tetragonal Ca1 Cu2 Si2 [P4/nmm] | r²SCAN | absorption cross section per unit volume of a small sphere in water from 400 to 700 nm 24 μm²/μm³ | absorption cross section per unit volume of a small sphere in water from 700 to 1350 nm 6.2 μm²/μm³
YSc2Al2 [P4/mbm] | r²SCAN | absorption cross section per unit volume of a small sphere in water from 400 to 700 nm 24 μm²/μm³ | absorption cross section per unit volume of a small sphere in water from 700 to 1350 nm 6.7 μm²/μm³
orthorhombic Rh1 Ta2 V1 [Ama2] | r²SCAN | absorption cross section per unit volume of a small sphere in water from 400 to 700 nm 11 μm²/μm³ | absorption cross section per unit volume of a small sphere in water from 700 to 1350 nm 2.8 μm²/μm³
cubic Mg1 Ni1 Ti1 Zn1 [F-43m] | r²SCAN | absorption cross section per unit volume of a small sphere in water from 400 to 700 nm 15 μm²/μm³ | absorption cross section per unit volume of a small sphere in water from 700 to 1350 nm 6.1 μm²/μm³
tetragonal Cu4 Pd1 Pt15 [P4/mmm] | r²SCAN | absorption cross section per unit volume of a small sphere in water from 400 to 700 nm 13 μm²/μm³ | absorption cross section per unit volume of a small sphere in water from 700 to 1350 nm 2.2 μm²/μm³
hexagonal Pt3 U1 [P6_3/mmc] | r²SCAN | absorption cross section per unit volume of a small sphere in water from 400 to 700 nm 9.5 μm²/μm³ | absorption cross section per unit volume of a small sphere in water from 700 to 1350 nm 4.5 μm²/μm³
tetragonal Ir4 Ta3 Ti1 [P4/mmm] | r²SCAN | absorption cross section per unit volume of a small sphere in water from 400 to 700 nm 8.0 μm²/μm³ | absorption cross section per unit volume of a small sphere in water from 700 to 1350 nm 7.3 μm²/μm³
tetragonal Al1 Pd5 Si1 [P4/mmm] | r²SCAN | absorption cross section per unit volume of a small sphere in water from 400 to 700 nm 15 μm²/μm³ | absorption cross section per unit volume of a small sphere in water from 700 to 1350 nm 4.8 μm²/μm³
Ca3NiSn4 [Pmmn] | r²SCAN | absorption cross section per unit volume of a small sphere in water from 400 to 700 nm 16 μm²/μm³ | absorption cross section per unit volume of a small sphere in water from 700 to 1350 nm 6.5 μm²/μm³
monoclinic Ga1 In1 Mg5 [C2/c] | r²SCAN | absorption cross section per unit volume of a small sphere in water from 400 to 700 nm 6.5 μm²/μm³ | absorption cross section per unit volume of a small sphere in water from 700 to 1350 nm 2.1 μm²/μm³
tetragonal Al1 Mg4 Sr5 [P4/mmm] | r²SCAN | absorption cross section per unit volume of a small sphere in water from 400 to 700 nm 34 μm²/μm³ | absorption cross section per unit volume of a small sphere in water from 700 to 1350 nm 9.1 μm²/μm³
tetragonal Mn1 N1 Ni2 Pd1 [P4/mmm] | r²SCAN | absorption cross section per unit volume of a small sphere in water from 400 to 700 nm 18 μm²/μm³ | absorption cross section per unit volume of a small sphere in water from 700 to 1350 nm 6.1 μm²/μm³